DFT results

When the (11-20) surface of CrRh3 [P-6m2] (5.3 Å film) is calculated with DFT-PBEsol, the DOS within ~0.2 eV of E<sub>F</sub> is 1.601 states/eV per atom.
We ran r²SCAN+SOC on hexagonal TiSe(11-20) surface [P-6m2] (slab thickness = 8.4 Å) and found that its DOS within ~0.2 eV of E<sub>F</sub> is 0.607 states/eV per atom.
When cubic MgRuRhSi(110) surface [F-43m] (slab thickness = 10.5 Å) is calculated with DFT (r2SCAN), the DOS within ~0.2 eV of E<sub>F</sub> is 0.424 states/eV per atom.
We ran SOGGA on a (100)-cut slab of RhAs (approx. thickness 11 Å, P instead of the outermost As) and found that its DOS within ~0.2 eV of E<sub>F</sub> is 0.538 states/eV per atom.
When tetragonal BaMgCuAs<sub>2</sub> [I-4m2] is calculated with OFR2, the DOS within ~0.2 eV of E<sub>F</sub> is 0.503 states/eV per atom.
We ran hybrid DFT (HSE06) on cubic V<sub>2</sub>MoMn(110) surface [Fm-3m] (slab thickness = 8.3 Å) and found that its DOS within ~0.2 eV of E<sub>F</sub> is 0.601 states/eV per atom.
We ran r²SCAN+D3(BJ) on a 2D form of hexagonal Ni<sub>3</sub>GeTe<sub>2</sub> [P6<sub>3</sub>/mmc] (1-layer slab) and found that its DOS within ~0.2 eV of E<sub>F</sub> is 0.539 states/eV per atom.
We ran hybrid DFT (HSE06) on the (010) surface of BaCa2Au2 [Cmc21] (14.6 Å film) (remark: doubtful) and found that its DOS within ~0.2 eV of E<sub>F</sub> is 0.618 states/eV per atom.
We ran DFT-PBEsol on a (100) film of CaCuAl (about 14 Å thick (on the ordered crystal's own axes), with Zn for the outermost Cu) and found that its DOS within ~0.2 eV of E<sub>F</sub> is 0.571 states/eV per atom.
We ran DFT (r2SCAN) on the (001) surface of PdAu2In6 [Immm] (13.7 Å film) and found that its DOS within ~0.2 eV of E<sub>F</sub> is 0.423 states/eV per atom.
We ran HISS on tetragonal Nb<sub>2</sub>Pt(101) surface [I4/mcm] (slab thickness = 10.0 Å) and found that its DOS within ~0.2 eV of E<sub>F</sub> is 0.724 states/eV per atom.
When the (11-20) surface of CaZnSi [P63/mmc] (4.2 Å film) is calculated with DFT-PBEsol, the DOS within ~0.2 eV of E<sub>F</sub> is 0.223 states/eV per atom.
When the (010) surface of Zr2NiCu [P21/m] (6.2 Å film) is calculated with BLYP, the DOS within ~0.2 eV of E<sub>F</sub> is 1.073 states/eV per atom.
When RhSn2SrZn (100) [#129] (6.9 Å thick film) is calculated with WC (remark: doubtful), the DOS within ~0.2 eV of E<sub>F</sub> is 0.581 states/eV per atom.
We ran DFT (r2SCAN) on the (100) surface of Ag5Al3 [C2/m] (13.9 Å film) and found that its DOS within ~0.2 eV of E<sub>F</sub> is 0.265 states/eV per atom.
When a (010)-cut slab of Sc<sub>3</sub>Sb<sub>2</sub>Te (~12 Å thick ({110} of the parent cubic lattice), outermost Sb replaced by As) is calculated with rVV10, the DOS within ~0.2 eV of E<sub>F</sub> is 0.763 states/eV per atom.